{"formula": "InGaTe3", "sg": "Cc, no. 9", "xc": "r²SCAN", "crystallographic density Dx [g/cm^3]": 5.44, "energy relative to competing phases [meV atom⁻¹]": 3, "energy of cohesion [eV/atom]": 2.84}
{"formula": "Cr3Rh7", "sg": "Amm2, no. 38", "xc": "r²SCAN", "crystallographic density Dx [g/cm^3]": 10.78, "energy relative to competing phases [meV atom⁻¹]": 51, "energy of cohesion [eV/atom]": 4.96, "density of states at the Fermi level [per eV per atom]": 0.91}
{"formula": "Ti3SnO8", "sg": "P2/m, no. 10", "xc": "r²SCAN", "crystallographic density Dx [g/cm^3]": 4.99, "energy relative to competing phases [meV atom⁻¹]": 26, "energy of cohesion [eV/atom]": 6.27}
{"formula": "Fe4Pt5", "sg": "I4/mmm, no. 139", "xc": "r²SCAN", "crystallographic density Dx [g/cm^3]": 15.57, "energy relative to competing phases [meV atom⁻¹]": 82, "energy of cohesion [eV/atom]": 5.46, "density of states at the Fermi level [per eV per atom]": 0.76}
{"formula": "ZrBe13", "sg": "Fm-3c, no. 226", "xc": "r²SCAN", "crystallographic density Dx [g/cm^3]": 2.77, "energy relative to competing phases [meV atom⁻¹]": -31, "energy of cohesion [eV/atom]": 4.15, "density of states at the Fermi level [per eV per atom]": 0.19, "observed": "density = 2.72 g/cm³ (X-ray)"}
{"formula": "Zr5N2", "sg": "C2/c, no. 15", "xc": "r²SCAN", "crystallographic density Dx [g/cm^3]": 6.62, "energy relative to competing phases [meV atom⁻¹]": 17, "energy of cohesion [eV/atom]": 6.60, "density of states at the Fermi level [per eV per atom]": 0.58}
{"formula": "Zn3BeTe4", "sg": "P-43m", "xc": "r2SCAN+rVV10", "crystallographic density Dx [g/cm^3]": 5.56, "energy relative to competing phases [meV atom⁻¹]": 11, "energy of cohesion [eV/atom]": 2.86}
{"formula": "MnZr2O6", "sg": "C2/m", "xc": "r2SCAN+U", "crystallographic density Dx [g/cm^3]": 5.73, "energy relative to competing phases [meV atom⁻¹]": 124}